{"compound": "bare WC(0001), ending in W", "system": "ordered monolayer of the phosphonic acid C18H39O3P (R-PO(OH)2 → RPO3H* + ½ H2, R = octadecyl), packing density 4.55 molecules/nm², 1 per supercell", "method": "r2SCAN+rVV10 on rev-vdW-DF2 geometries", "remark": "this kind of calculation missed its lab check; such changes were mostly too negative", "work-function modification Δϕ due to the coating [eV]": -3.05}
{"compound": "bare GaN(10-10) surface", "system": "ordered monolayer of the thiol C11H22S (R-SH → RS* + H*, R = undec-10-enyl, H* on a surface anion), packing density 3.04 molecules/nm², 1 per supercell", "method": "r2SCAN+rVV10 on rev-vdW-DF2 geometries", "remark": "this kind of calculation missed its lab check; such changes were mostly too negative", "Φ_coated − Φ_uncoated (step in E_vac at zero band bending) [eV]": 0.07}
{"compound": "bare TiO₂(110) in the rutile structure", "system": "ordered monolayer of the thiol C6H6S (R-SH → RS* + H*, R = phenyl, H* on a surface anion), packing density 5.23 molecules/nm², 2 per supercell", "method": "r2SCAN+rVV10 on rev-vdW-DF2 geometries", "remark": "this kind of calculation missed its lab check; sensitive to the slab's thickness; such changes were mostly too negative; not every molecule is bonded to the surface; protons moved, so the layer isn't quite the equation's product", "Φ_coated − Φ_uncoated (step in E_vac at zero band bending) [eV]": -0.57}
{"compound": "bare (001)-oriented monoclinic ZrO₂ surface", "system": "ordered monolayer of the carboxylic acid C19H38O2 (R-COOH → RCOO* + H*, R = octadecyl, H* on a surface anion), packing density 3.73 molecules/nm², 1 per supercell", "method": "optB88-vdW on rev-vdW-DF2 geometries", "remark": "this kind of calculation missed its lab check; such changes were mostly too negative; the surface may rebuild to a lower form; includes a rearrangement of the surface", "Φ_coated − Φ_uncoated (step in E_vac at zero band bending) [eV]": -1.53}